First-principles data

crystal & space group & case & method & remark & enthalpy of formation [eV/atom] \\
\hline
Ti2ON & P4/mmm & - & DFT-HSE06 & doubtful: it includes the strain energy of another functional's geometry & -2.12 \\
BaNi₃ & R3̄m & - & DFT-PBEsol & - & -0.01 \\
WC₂ & R3̄m & - & RPA@r2SCAN & - & 1.06 \\
3R-cuprous aluminate & - & - & DFT-r2SCAN & - & -2.29 \\
HgZn₂SeTe₂ & C222 & - & DFT-r2SCAN & - & -0.35 \\
Ti₂CoRhCu₂ & C2/m & (2+2) SL & DFT-r2SCAN & - & -0.36 \\
ordered Mo₀.₅W₀.₅O₃ & P3 & (1+1) SL & DFT (LDA) & doubtful: it includes the strain energy of another functional's geometry & -2.36 \\
anti-CdI2-type dititanium oxide & - & - & BEEF-vdW & - & -1.81 \\
Be₈CoIrAl₂ & P4̄m2 & (1+1) SL & DFT-r2SCAN & - & -0.48 \\
ZrCd6 & Fm-3m & - & r2SCAN+rVV10+SOC & doubtful: it includes the strain energy of another functional's geometry & 0.01 \\
MnFePtNi3 & Pmmm & 1 + 1 superlattice & DFT-PBEsol & - & 0.00 \\
Nb₆CoRh & P4̄m2 & (2+2) SL & r2SCAN+rVV10 & - & -0.16 \\
TaRuCoPt & Pmmm & - & DFT-HSE06 & doubtful: it includes the strain energy of another functional's geometry & -0.39 \\
AgCuCdSnSe₄ & I4̄ & - & SG4 & doubtful: it includes the strain energy of another functional's geometry & -0.28 \\
LiMgYAg & Pmm2 & (4+4) SL & DFT-HSE06 & - & -0.12 \\
CeCoGeH & P4/nmm & - & AM05 & doubtful: it includes the strain energy of another functional's geometry & -0.62 \\